DFT results

When orthorhombic CaZr4N6 [Cmcm] is calculated with DFT-r2SCAN, the C44 is 115 GPa, the C55 is 68.2 GPa and the C66 is 99.9 GPa.
When tetragonal SrRu2B2 [I4/mmm] is calculated with DFT-r2SCAN, the number of electrons in occupied 4d states per Ru atom is 7.4, the normalized first moment of the occupied Ru 4d projected density of states about EF is -2.76 eV, the number of electrons in occupied 2p states per B atom is 2.4 and the normalized first moment of the occupied B 2p projected density of states about EF is -3.41 eV.
When tetragonal MnRh2Ir [P4/mmm] is calculated with DFT-r2SCAN, the Im ε_inter at ħω = 3 eV is 21 and the Im ε_inter at ħω = 5 eV is 5.3.
We ran DFT-r2SCAN on monoclinic Ag3TcBr2F6 [C2/m] and found that its mean net atomic charge of Ag from Bader analysis is 0.71 e, its mean net atomic charge of Tc from Bader analysis is 2.53 e, its mean net atomic charge of Br from Bader analysis is -0.36 e and its mean net atomic charge of F from Bader analysis is -0.66 e.
We ran r2SCAN+rVV10 shifted to the HSE06 gap on orthorhombic Cs3AcO3 [Imma] and found that its refractive index along the a axis at 589 nm is 1.96, its real part of the refractive index for E ∥ b at 589 nm is 1.93 and its n (E ∥ c, λ = 589 nm) is 1.95.
When tetragonal Ca8As5P [I-4] is calculated with r2SCAN+rVV10, the C11 is 104 GPa, the C12 is 24.6 GPa, the C13 is 26.1 GPa, the C33 is 99.1 GPa, the C44 is 20.2 GPa and the C66 is 23.4 GPa.
When orthorhombic YMnGe [Pnma] is calculated with DFT-r2SCAN, the maximum ρλ over the transport axes is 83.0 ×10⁻¹⁶ Ω m².
When HfMoP [P-62m] is calculated with DFT-r2SCAN, the intensity reflection coefficient at 450 nm is 52 %, the intensity reflection coefficient at 550 nm is 52 %, the intensity reflection coefficient at 633 nm is 49 % and the intensity reflection coefficient at 650 nm is 49 %.
We ran DFT-r2SCAN on tetragonal ZrCrB [P4/nmm] and found that its width of the hyperbolic frequency range is 0.00 eV and its avg. Im ε_inter for λ from 800 to 2500 nm is 36.
We ran r2SCAN+rVV10 on trigonal HgPuSnCl6 [P312] and found that its m* of holes parallel to the (001) plane is 2.4 m_0 and its hole effective mass along [001] is 2.1 m_0.
When K2UTcO6 [Fm-3m] is calculated with DFT-r2SCAN, the me* (DOS) is 46 m_0, the effective density of states in the conduction band at 300 K is 7.9e+21 cm^-3, the energy separation to the next conduction band of the same spin is 0.00 eV, the effective mass of a hole (m*h) is 0.98 m_0, the valence band DOS mass is 2.2 m_0 and the effective density of states in the valence band at 300 K is 8e+19 cm^-3.
We ran r2SCAN shifted to the HSE06 gap on Engel's salt (KMgH9C2O10) and found that its static index of refraction (electronic only) is 1.52, its ε_inf is 2.30, its refractive index at 589 nm is 1.53, its long-wavelength birefringence is 0.138, its birefringence at 589 nm is 0.144 and its Abbe no. is 77. Experimentally, it has a refractive index of 1.43 (triclinic, at 589 nm, least principal value).